Simulation summary

Crystal  Symmetry  System  Functional  Remark  Result
cobalt nickel zinc silicide CoNi4Zn2Si8  I4/mmm  -  DFT (PBEsol)  -  total magnetic moment per atom 0.00 μ_B/atom
zinc beryllium telluride ZnBeTe2  I-42d  -  G0W0 with the Wannier-Mott model (from r2SCAN)  with the binding by the Wannier-Mott model  computed optical gap E_opt from G_0W_0 plus the Bethe-Salpeter equation 3.12 eV; lowest direct exciton energy (G0W0+BSE) 3.16 eV
Al4Si3N8  P3m1  -  DFT (r2SCAN)  -  G-modulus 121 GPa; Young's modulus 299 GPa
thallium barium silver telluride TlBa6Ag3Te14  P63/mcm  (11-22) surface plane  r2SCAN+rVV10  -  γ_surf 0.52 J/m²
zinc beryllium telluride ZnBe3Te4  Cm  -  DFT (r2SCAN)  -  total magnetic moment per atom 0.00 μ_B/atom
LaMgZnNbN4  I-4  -  DFT (r2SCAN)  -  compression modulus 123 GPa
SrCaVMoO6  C2/c  -  DFT (r2SCAN)  -  maximum atomic magnetic moment μ_max 1.22 μB; magnetic polarization J 0.00 T; energy gain of the FM state over the most stable alternative spin configuration -151 meV per magnetic atom
Pt2GeP2S  P21  -  hybrid DFT (HSE06)  -  ΔEf -0.76 eV/atom
magnesium niobium oxide MgNb2O6  P42/mnm  (110) surface plane  DFT (r2SCAN)  -  γ_surf 1.03 J/m²
lutetium tungsten oxide Lu2WO6  P2/c  (102) surface plane  DFT (r2SCAN)  -  γ_surf 1.22 J/m²
Y3O4Br  Cmcm  -  hybrid DFT (HSE06)  -  computed bandgap 5.44 eV
calcium palladium platinum oxide Ca6Pd3PtO12  P-1  -  DFT (r2SCAN)  -  ΔEf -2.06 eV/atom